DFT results

With r2SCAN, we obtain for Be$_4$SeS$_3$(010) (space group Pmn2$_1$, orthorhombic) a γ$_{surf}$ of 0.58 J/m2.

Calculations on the (100) surface of NaMg2GaTe4 (space group Pc) with r2SCAN+rVV10 (remark: may be polar) yield a γ$_{surf}$ of 0.44 J/m2.

Calculations on the (001) surface of Ta2Re (space group I4/mmm) with r2SCAN yield a γ$_{surf}$ of 3.61 J/m2.

Calculations on the (010) surface of Cs2ZrSnTe4 (space group P2/c) with r2SCAN+rVV10 yield a γ$_{surf}$ of 0.29 J/m2.

Calculations on Nd$_4$Cu$_3$Sb$_8$(201) (space group P$\bar{4}$2m, tetragonal) with r2SCAN yield a γ$_{surf}$ of 0.82 J/m2.

With r2SCAN, we obtain for the (101) surface of MgSi2O5 (space group Pnna) a γ$_{surf}$ of 1.21 J/m2.

With r2SCAN, we obtain for Hf$_2$Nb$_4$Ge$_6$Sb$_5$Te(001) (space group P4mm, tetragonal) a γ$_{surf}$ of 0.29 J/m2.

With r2SCAN, we obtain for yttrium molybdate(010) (space group C2/c, monoclinic) a γ$_{surf}$ of 0.48 J/m2.

With r2SCAN, we obtain for Ga$_8$Al$_7$BiAs$_{16}$(211) (space group I$\bar{4}$2m, tetragonal) a γ$_{surf}$ of 0.82 J/m2.

Calculations on Na$_2$Li$_3$Fe$_5$O$_{10}$(100) (space group Pmmn, orthorhombic) with r2SCAN+U+rVV10 yield a γ$_{surf}$ of 0.70 J/m2.

Calculations on InRh$_{12}$Sb$_{10}$Se$_{13}$(01$\bar{1}$) (space group P1, triclinic) with r2SCAN+rVV10 yield a γ$_{surf}$ of 1.17 J/m2.

With r2SCAN+rVV10, we obtain for AlB2-type thorium disilicide(10$\bar{1}$1) a γ$_{surf}$ of 1.18 J/m2.

With r2SCAN+rVV10, we obtain for CsBi$_2$CuSe$_4$(130) (space group Cmc2$_1$, orthorhombic) a γ$_{surf}$ of 0.37 J/m2.

With r2SCAN, we obtain for IrSiAsP(11$\bar{1}$) (space group P2$_1$/c, monoclinic) a γ$_{surf}$ of 1.36 J/m2.

Calculations on fcc elemental cerium(111) with r2SCAN yield a γ$_{surf}$ of 1.20 J/m2.

Calculations on the (100) surface of Sn3O4 (space group P21/c) with r2SCAN+rVV10 yield a γ$_{surf}$ of 0.21 J/m2.

With r2SCAN+rVV10, we obtain for LiRh$_4$InGa$_4$(100) (space group P4/m, tetragonal) a γ$_{surf}$ of 1.54 J/m2.

Calculations on Ba$_3$Pt$_7$Au$_8$(110) (space group Cmmm, orthorhombic) with r2SCAN yield a γ$_{surf}$ of 1.16 J/m2.

Calculations on LaPd$_2$Sb$_2$(103) (space group P4/nmm, tetragonal) with r2SCAN yield a γ$_{surf}$ of 0.83 J/m2.

Calculations on Li$_{12}$Mg$_5$Zn$_4$S$_{15}$(103) (space group Imm2, orthorhombic) with r2SCAN (remark: may be polar) yield a γ$_{surf}$ of 0.62 J/m2.

With r2SCAN, we obtain for NiPt$_2$Si$_3$(011) (space group Pnma, orthorhombic) (no spin) a γ$_{surf}$ of 1.48 J/m2.

Calculations on Ag$_2$HgSnTeS$_3$(010) (space group Cm, monoclinic) with r2SCAN+rVV10 yield a γ$_{surf}$ of 0.46 J/m2.

With r2SCAN, we obtain for the (100) surface of LiGaSiTeS3 (space group P1) (remark: may be polar) a γ$_{surf}$ of 0.48 J/m2.

Calculations on hR24-tungsten triboride(01$\bar{1}$2) with r2SCAN yield a γ$_{surf}$ of 2.96 J/m2.

With r2SCAN+rVV10, we obtain for Mg$_3$Se$_2$S(100) (space group Cmc2$_1$, orthorhombic) a γ$_{surf}$ of 0.62 J/m2.

With r2SCAN, we obtain for the (131) surface of SrCu2Si (space group Cmcm) a γ$_{surf}$ of 0.89 J/m2.

Calculations on WSi$_7$Se$_8$S$_7$F(111) (space group P1, triclinic) with r2SCAN+rVV10 (remark: may be polar) yield a γ$_{surf}$ of 0.41 J/m2.

Calculations on Ni$_3$Ir$_{13}$(001) (space group Amm2, orthorhombic) with r2SCAN yield a γ$_{surf}$ of 2.43 J/m2.

Calculations on Mg$_2$PdTe$_2$(105) (space group I$\bar{4}$2d, tetragonal) with r2SCAN+rVV10 yield a γ$_{surf}$ of 0.70 J/m2.

With r2SCAN, we obtain for Be$_2$B$_2$PN$_5$(11$\bar{1}$) (space group C2, monoclinic) (remark: may be polar) a γ$_{surf}$ of 2.58 J/m2.

Calculations on pyrochlore Dy$_2$Hf$_2$O$_7$(211) with r2SCAN yield a γ$_{surf}$ of 1.88 J/m2.

With r2SCAN, we obtain for InHf$_3$N$_2$(10$\bar{1}$0) (space group P6$_3$/mmc, hexagonal) a γ$_{surf}$ of 1.67 J/m2.